First-principles data

Crystal; Space group; Case; Theory; Remark; Result
fcc argon; Fm-3m; +0.8% equibiaxial strain in (111); PET-OMat-S+D3(BJ) (machine-learned potential); -; "elastic strain energy 0.031 meV atom⁻¹; average in-plane normal stress (+ tensile, − compressive) 0.036 GPa"
OsSn2; I4/mcm; +1.5% uniaxial strain along [100]; PET-MAD-S 1.6 (machine-learned potential); -; "elastic strain energy 2.234 meV atom⁻¹; uniaxial normal stress (compression negative) 2.454 GPa"
monoclinic Pb6CdSnSe8; P2/m; uniaxial [100] strain of -1.5%; PET-OMAD-S (machine-learned potential); -; "elastic strain energy 0.722 meV atom⁻¹; uniaxial normal stress (compression negative) -0.550 GPa"
Na2NiO2; Immm; -1% biaxial strain in the (100) plane; MACE-MPA-0 (machine-learned potential); -; "elastic strain energy 1.047 meV atom⁻¹; average in-plane normal stress (+ tensile, − compressive) -1.266 GPa"
Nb4W2Mo3; P-3m1; -1% biaxial strain in the (0001) plane; PET-OMat-S (machine-learned potential); -; "elastic strain energy 2.751 meV atom⁻¹; average in-plane normal stress (+ tensile, − compressive) -2.608 GPa"
tetragonal Sc2ZnSb4; P-4m2; -0.8% equibiaxial strain in (001); PET-MAD-S 1.6 (machine-learned potential); -; "elastic strain energy 1.017 meV atom⁻¹; average in-plane normal stress (+ tensile, − compressive) -0.845 GPa"
tetragonal Hf4Nb4Mo; I4/mmm; +2.4% [100] uniaxial strain, lateral dimensions fixed; PET-OMAD-S (machine-learned potential); -; "elastic strain energy 4.868 meV atom⁻¹; uniaxial normal stress (compression negative) 3.436 GPa"
monoclinic Rb2Ag2HfTe4; C2/m; +1% equibiaxial strain in (001); r²SCAN; -; "elastic strain energy 1.266 meV atom⁻¹; average in-plane normal stress (+ tensile, − compressive) 0.641 GPa"
rhombohedral Sc2SeTe2; R-3m; +2.4% equibiaxial strain in (0001); rVV10; -; "elastic strain energy 8.812 meV atom⁻¹; average in-plane normal stress (+ tensile, − compressive) 2.027 GPa"
rhombohedral Pb2CdSnTe4; R3m; uniaxial [0001] strain of -1.5%; GGA-PBEsol; -; "elastic strain energy 0.856 meV atom⁻¹; uniaxial normal stress (compression negative) -0.560 GPa"
V5Te4; I4/m; +1.5% shear strain between [001] and [110]; PET-OMat-S (machine-learned potential); -; "elastic strain energy -4.700 meV atom⁻¹; σ_shear 0.533 GPa"
tetragonal SrCuMnGe2; I-4m2; uniaxial [001] strain of +1%; HSE06; doubtful; "elastic strain energy 0.626 meV atom⁻¹; uniaxial normal stress (compression negative) 0.867 GPa"
rhombohedral Ba3Be3As2PH3; R3; +1.6% equibiaxial strain in (10-10); GGA-PBEsol; -; "elastic strain energy 3.196 meV atom⁻¹; average in-plane normal stress (+ tensile, − compressive) 1.991 GPa"
tetragonal Sn8GePb7; P-4; -2.4% equibiaxial strain in (110); r²SCAN; doubtful; elastic strain energy 8.992 meV atom⁻¹
tetragonal magnesium boron nitride (Mg3BN3); P4/mmm; uniaxial [001] strain of +1.5%; vdW-DF2; -; "elastic strain energy 1.802 meV atom⁻¹; uniaxial normal stress (compression negative) 3.382 GPa"
cubic PuTl3; Pm-3m; +3% equibiaxial strain in (111); GGA-PBEsol; doubtful; elastic strain energy 15.10 meV atom⁻¹
monoclinic Ba2SrWO6; C2/m; +1.5% equibiaxial strain in (010); r²SCAN; -; "elastic strain energy 4.001 meV atom⁻¹; average in-plane normal stress (+ tensile, − compressive) 2.824 GPa"
monoclinic Ga4NP2As; Cm; uniaxial [001] strain of -3%; GFN1-xTB (tight binding); -; "elastic strain energy 5.670 meV atom⁻¹; uniaxial normal stress (compression negative) -2.975 GPa"
cubic Ag12In3Bi; Im-3m; uniaxial [001] strain of -3.6%; r²SCAN; -; "elastic strain energy 0.628 meV atom⁻¹; uniaxial normal stress (compression negative) -0.178 GPa"
RbYIn2Br6; R3; +0.8% biaxial strain in the (10-10) plane; GGA-PBEsol; -; "elastic strain energy 0.086 meV atom⁻¹; average in-plane normal stress (+ tensile, − compressive) 0.058 GPa"
tetragonal VSn4; I-42m; uniaxial [100] strain of -1%; PET-OMat-S (machine-learned potential); -; "elastic strain energy -0.045 meV atom⁻¹; uniaxial normal stress (compression negative) -0.425 GPa"
monoclinic CuCo2CrO4; C2/m; +1.6% equibiaxial strain in (001); PET-OMat-S (machine-learned potential); -; "elastic strain energy 4.832 meV atom⁻¹; average in-plane normal stress (+ tensile, − compressive) 4.712 GPa"
Cu2ZnSi2; C2/m; +1% biaxial strain in the (001) plane; GGA-PBEsol; doubtful; elastic strain energy 0.794 meV atom⁻¹
tetragonal ordered GaP0.875Sb0.125; I-42m; +1.6% equibiaxial strain in (001); GFN1-xTB (tight binding); -; "elastic strain energy 3.550 meV atom⁻¹; average in-plane normal stress (+ tensile, − compressive) 1.510 GPa"
H4MnO2Cl2; C2/m; +1.5% uniaxial strain along [001]; CHGNet 0.3.0 (machine-learned potential); "not the ground state; doubtful: it relaxed to a cell whose proportions differ from the given one's by over 8%"; "elastic strain energy 0.133 meV atom⁻¹; uniaxial normal stress (compression negative) 0.180 GPa"
Ba2Au4Zn3Ga; P-4m2; +4.5% biaxial strain in the (001) plane, other dimensions held; MACE-MPA-0 (machine-learned potential); -; "elastic strain energy 27.59 meV atom⁻¹; average in-plane normal stress (+ tensile, − compressive) 3.809 GPa"
tetragonal CaAg6Ge2; P4/mmm; -2% equibiaxial strain in (001); SOGGA; doubtful; elastic strain energy 4.373 meV atom⁻¹
MgBe3Ge4P8; C2; -2.25% biaxial strain in the (001) plane; r²SCAN; doubtful: two programs disagree under PBEsol; elastic strain energy 11.70 meV atom⁻¹
C40 chromium disilicide; -; -1.5% equibiaxial strain in (0001); GGA-PBEsol; -; "elastic strain energy 7.763 meV atom⁻¹; average in-plane normal stress (+ tensile, − compressive) -7.358 GPa"
rhombohedral Mo15Sn2Se19; R-3c; -1% equibiaxial strain in (0001); HSE06; -; "elastic strain energy 0.867 meV atom⁻¹; average in-plane normal stress (+ tensile, − compressive) -0.610 GPa"
trigonal SiSb4Te7; P-3m1; +1.2% equibiaxial strain in (0001); rev-vdW-DF2; -; "elastic strain energy 1.949 meV atom⁻¹; average in-plane normal stress (+ tensile, − compressive) 0.834 GPa"
Ga2TeS; P-3m1; +1.6% uniaxial strain along [1-100], other dimensions held; r2SCAN+D3(BJ); -; "elastic strain energy 1.766 meV atom⁻¹; uniaxial normal stress (compression negative) 1.485 GPa"